RPBE on r²SCAN+rVV10 geometries predicts that a ferroelectric o-phase (Pca21) Hf0.5Zr0.5O2 (001) layer between two grounded Mo (110) contacts (8 cation planes thick, ordered alloy, bcc Mo strained to fit the film, single domain, polarization counted from cubic fluorite, with Ge in place of all the outermost cations at its top interface, polarized toward the top interface) (remark: the same calculation in HSE06 missed its lab check; an interface reacted) has a Schottky barrier for electrons ΦBn (P away from the contact) of 1.34 eV, an EC − EF at the interface that the polarisation points towards of 0.92 eV, a hole SBH at the interface on the tail side of the polarization vector of 2.78 eV and a hole Schottky barrier height with polarization pointing toward the interface of 3.20 eV.
r2SCAN gives a free-standing (10-10) nanofilm (thickness 1.78 nm) of Ti (P63/mmc, #194) (film of 14 atomic layers, two Ti-terminated surfaces cut 0.85 Å above the underlying layer, conduction along [1-210] at 300 K, site-projected using atomic spheres) (remark: magnetic here, unlike the bulk, perhaps spuriously; functionals differ widely on its moments; the density wasn't fully converged; its bands differ slightly from the self-consistent ones) a layer-resolved ballistic conductance fraction (layer 1 from the top) of 11.4 %, a layer-resolved ballistic conductance fraction (layer 2 from the top) of 7.9 %, a layer-resolved ballistic conductance fraction (layer 3 from the top) of 5.9 %, a layer-resolved ballistic conductance fraction (layer 4 from the top) of 5.9 %, a layer-resolved ballistic conductance fraction (layer 5 from the top) of 6.3 % and a layer-resolved ballistic conductance fraction (layer 6 from the top) of 6.2 %.
r2SCAN predicts that an O atom (bonded to 3 Ga; to 4 Ga without the defect; 3.41 Å from the defect) at interstitial H (charge -1; as a hydroxyl; nearest metals Ga at 2.5 Å, Ga at 2.5 Å, Ga at 2.7 Å, Ga at 2.9 Å and Ga at 3.1 Å) in amorphous Ga2O3 (remark: such values missed their lab check; a learned potential made the glass; metals trap two of the electrons) has a ¹⁷O quadrupolar coupling constant C_Q of 5.65 MHz and a quadrupolar asymmetry parameter ηQ of 0.25.
LC-ωPBE-D3(BJ)/SMD//B3LYP-D4 gives the aqueous cleavage of the Si-N bond of SiF3-N(SiH3)2 (a cluster model of silicon nitride) by water (helped by H2PO4⁻) (3 further explicit waters, etchant at 1 mol/L, associative path) (remark: this method missed its lab check; another of the molecules may react from a side branch more easily; another path, with a much lower barrier, may be taken instead; ωB97M-V's Si-N barriers are far below those from measured etch rates) a maximum Gibbs energy rise from the reactants or any minimum to a later transition state at 25 °C of 45.0 kJ mol⁻¹ and a log10 of the per-bond transition state theory rate in s⁻¹ at 25 °C in 1 M etchant of 4.9.
HSE06 ΔSCF predicts that a Si atom (bonded to 3 Si at 2.28 to 2.33 Å; 2.7 Å from the defect's centre; 2.2 Å into the Si from the interface) at C on Si's site with added H (charge -1; 3.8 Å into the Si from the interface) in a stack of SiO2 on Si(001) (remark: atoms' shifts narrowly missed their lab check; one small model of the interface; the frozen core made Si's shifts 12% too large in test molecules) has a ΔEB(Si 2p) relative to the same atom in the defect-free system of -1.71 eV.
rev-vdW-DF2 gives the band of the Hf-O stretch of OH bonded to Hf (mixed with the bend of OH bonded to Hf; 2 modes per cell) at the reacting site before the step O-H* + MoO2Cl2 → O-MoO2Cl* + HCl on amorphous HfO2 surface model (OH coverage = 6.7 nm⁻²) (lateral cell size 1.2 nm²) (remark: such values missed their lab check in r2SCAN+rVV10; one small patch, and a learned potential made the glass) a harmonic band position averaged over modes with intensities as weights of 544 1/cm.
r²SCAN on r²SCAN+rVV10 geometries gives Cl-doped 2H-MoSe2 (P63/mmc) with 2.08% of Se sites substituted (6.7×10²⁰ cm⁻³) (no SOC, bulk layered, periodic neutral dopants at the undoped r2SCAN+rVV10 lattice constants, 3m site) (remark: the same calculation in HSE06 missed its lab check; another form is close in energy, and other methods may prefer it) a c-axis optical effective mass of the undoped host at the same electron density in the rigid-band approximation of 0.611 m0 and a basal-plane (⊥ c) electron conductivity mass of the pristine host under equivalent rigid-band n-type doping of 0.715 m0.
r²SCAN with semicore states predicts that an O atom (bonded to 2 In and 2 Zn at 1.98 to 2.25 Å) in amorphous mixed oxide of indium, gallium and zinc in the atomic proportions 5:1:6 (defect-free, melt-quenched sample 7) (remark: such values missed their lab check; a learned potential made the glass) has a ¹⁷O quadrupolar coupling constant C_Q of -1.40 MHz.
HSE06 gives the germanium–nitrogen complex (Ge_Ga–N_i) in GaN (charge +1, spin 1/2, about C1 symmetry, nucleus: N with 4 Ga at 1.93 to 1.96 Å, 2.82 Å from the atom with the most spin) a p-projected spin magnetization within the atom's PAW sphere of 0.025 electrons.
r²SCAN+rVV10 gives the ligand transfer F* + SiHCl(CH3)2 → Cl* + SiHF(CH3)2, which hands Cl to a top Zr atom (originally bonded to 6 F) on β-ZrF4 (100) surface (lateral cell area of 1.54 nm²) (remark: this method missed its lab check on barriers; a more strongly bound state lies off this path) a max_(i<j) (Ej − Ei) along the reaction path, including desorption of 0.87 eV.
LDA predicts that O-deficient orthorhombic Pca2_1 Hf0.5Zr0.5O2 with uncompensated vacancies on 1.56% of the O sites (ε = +2% (biaxial), (001) film, Hf16Zr16O63 SQS supercell, uniform P reversal, oxygen moving across the cation planes via a Pbcm structure) (remark: the same calculation in r2SCAN+rVV10 missed its lab check; real films switch at far lower fields) has an intrinsic coercive field from max. dE/dP along the path, forward switching of 13.7 MV/cm and a backward-switching intrinsic Ec, from the steepest gradient of the energy–polarization path of 13.7 MV/cm.
PBEsol on r²SCAN geometries predicts that an extra Zr atom in amorphous InGaZnO4 (Fermi level at mid-gap) (remark: not checked against measurements; a learned potential made the glass; the cell was lower at charge +3, which isn't counted) has a stable charge state q of 4 e.